DFT results

formula	symmetry	measured	method	theoretical E_gap [eV]
BaTa6O16	Amm2, orthorhombic	-	HSE06	3.72
chalcopyrite lithium gallium telluride	-	band gap = 2.31 eV (chalcopyrite)	DD-r2SCANH with spin-orbit coupling	2.56
CePa2O7	Immm, orthorhombic	-	HSE06	2.34
Zr2Se3S3	Pm, monoclinic	-	HSE06	1.31